First-principles data

1. amorphous Al2O3 with 7.2 OH per nm², reaction O-H* + Ta(NMe2)5 → O-Ta(NMe2)4* + HNMe2 (Ta(NMe2)5 = pentakis(dimethylamido)tantalum), 1.11 nm² cell, gas at 10 Pa: transition-state theory on ωB97M-V//r²SCAN+rVV10 (remark: r2SCAN+rVV10 missed its lab check on sticking probabilities; one patch of a glass that a learned potential made; other bonds change too; the slab has a lower form) log10(k<sub>rev</sub>/s⁻¹) at 250 °C 3.3, base-10 logarithm of the reactive sticking coefficient, 250 °C 0.0
2. calcium titanium oxide Ca<sub>2</sub>TiO<sub>4</sub> in Pbca: r²SCAN+rVV10 with PBEsol's Born charges and ε∞ (remark: this method missed its lab check) total (electronic + ionic) dielectric constant (at 0 K) 55.0
3. cyclo[CH(CH3)CH2CH2CH2CH2] adsorbed on Hf/N-terminated HfN(100): optB88-vdW//rev-vdW-DF2 (remark: the same calculation in rev-vdW-DF2 missed its lab check on binding energies; the program warned about an electronic state) adsorption free energy in the harmonic approximation at 200 °C and 10 Pa 0.48 eV, adsorption free energy in the harmonic approximation at 300 °C and 10 Pa 0.72 eV, adsorption free energy in the harmonic approximation at 400 °C and 10 Pa 0.96 eV
4. bare Rh(111), F atom (bonded to Mo; F-Mo 1.85 Å) of intact adsorbed MoF6, coverage 1.01 per nm²: PBEsol ΔSCF on r²SCAN+rVV10 geometries (remark: its lab check passed, but had no case like this) F 1s core-level binding energy relative to E<sub>F</sub> (calibrated against one experimental peak) 683.48 eV
5. amorphous indium gallium oxide (1:1 In:Ga) with one O replaced by N: DD-PBE0 (remark: a learned potential made the glass; not checked against measurements, and a related check on crystals missed) RMS deviation of the O vacancy filling reaction energy from its site average (source ½N<sub>2</sub>, q = 0 unfilled and -1 filled, electron chemical potential at the CBM) 0.56 eV, RMS deviation of the O vacancy filling reaction energy from its site average (source ½N<sub>2</sub>, q = +2 unfilled and -1 filled, electron chemical potential at the CBM) 0.99 eV
6. (0001) surface of β-Si<sub>3</sub>N<sub>4</sub> bearing 6.0 Si-H bonds and 6.0 NH groups per square nanometer, reaction Si-H* + HfCl4 → Si-Cl* + HfHCl3, 1.50 nm² cell: rev-vdW-DF2//r²SCAN+rVV10 (remark: r2SCAN+rVV10 missed its lab check on barriers) ΔE‡ (from the adsorbed state) 1.56 eV, transition-state energy relative to the separated reactants 0.99 eV
7. the Si adatom on Si-terminated C49 TiSi2(021), ideal cut: PBEsol (remark: not checked against measurements; another, rearranged cut of this plane is lower; this ideal face wouldn't be stable in equilibrium) effective formation energy, measured from the perfectly stoichiometric bulk crystal at 300 °C 0.02 eV
8. noncrystalline SiO<sub>2</sub> with a surface Si-CH<sub>3</sub> concentration of 4.1 per nm², reaction HfCl4 → HfCl3* + Cl*, 1.45 nm² cell: ωB97M-V//r²SCAN+rVV10 (remark: not checked against measurements; may include the release of crowding strain; one patch of a glass that a learned potential made; the slab may have a lower form) reaction energy to the adsorbed products, relative to the separated reactants -1.42 eV
9. In-doped wurtzite GaN with In on 16.7% of cation sites, (0001) film at +3% biaxial strain, one quasi-random Ga40In8N48 cell, single domain: PBEsol (remark: the same calculation in r2SCAN+rVV10 missed its lab check) piezoelectric charge constant d<sub>33</sub>,f of a clamped film, perpendicular to the film plane 4.26 pm/V
10. transition state of the gas-phase oxidative addition MoCp2 + NH3 → MoH(NH2)Cp2, triplet path: ωB97X-D3(BJ) imag. freq. (abs. value) 1297 1/cm, net Hirshfeld charge on the first reactant moiety 0.08 e, integrated spin density on the atoms of reactant 1 1.76
11. O-loss channel forming RuO<sub>2</sub>⁻ in DEA to gaseous RuO<sub>3</sub>: B2GP-PLYP-D3(BJ)//ωB97X-D3(BJ) (remark: not checked against measurements) thermodynamic threshold (T = 0 K) 2.68 eV
12. bare TiN(100), reaction [C2H3O2]* + Ru(dmbd)(CO)3 → [C2H3O2]Ru(dmbd)(CO)2* + CO (Ru(dmbd)(CO)3 = tricarbonyl(2,3-dimethylbutadiene)ruthenium) at a full inhibitor layer of acetic acid (bound by AcOH → C2H3O2* + ½ H2; 5.6 per nm²), 1.78 nm² cell: r²SCAN+rVV10 (remark: not checked against measurements; from a constrained structure, not a true saddle) transition-state energy relative to the separated reactants 3.78 eV
13. CH<sub>3</sub>C(C)C(CH)CH<sub>3</sub>(ads) → CH<sub>3</sub>C(C)CCH<sub>3</sub>(ads) + CH(ads) on Ru(0001): r²SCAN+rVV10//rev-vdW-DF2 (remark: the same calculation in rev-vdW-DF2 missed its lab check) energy barrier for the surface reaction from the adsorbed initial state 0.83 eV
14. H atom at an interstitial site inside a suspended 2H-WS<sub>2</sub> monolayer: HSE06 (remark: the same atoms are lower as another defect; not checked against measurements) binding energy of the free neutral atom to the sheet (positive if bound) 0.20 eV
15. product complex of the gas-phase reaction Ru(C2H5)Cp(CO)2 + Si(NH2)4 → Ru(NHSi(NH2)3)(C2H5)(CO)2 + CpH, singlet; second reactant: a molecular model of an amino group; surface modeled: silicon nitride: ωB97X-D3(BJ) d(Ru–C) for the bond broken by the reaction 2.70 Å, Mayer bond order of the Ru–C bond broken in the reaction 0.39, d(H–N) for the bond broken by the reaction 2.56 Å, Mayer bond order of the H–N bond broken in the reaction 0.00, r_Ru–N (bond formed during the reaction) 2.08 Å, Ru-N Mayer bond order (bond formed by the reaction) 0.56
16. 2H-MoS<sub>2</sub> in P6<sub>3</sub>/mmc, W-on-Mo substitution, 2H polytype, at the measured lattice, charge 0, atom: Mo with 6 S at 2.40 to 2.41 Å, 3.2 Å from the defect: r²SCAN ΔSCF (remark: such values missed their lab check, which had only other elements) change in molybdenum 3d binding energy from its perfect-crystal value -0.01 eV, initial-state term of ΔE<sub>B</sub>(Mo 3d) (defective minus perfect crystal) -0.01 eV, final-state term of the Mo 3d CLS (referenced to the defect-free bulk) 0.00 eV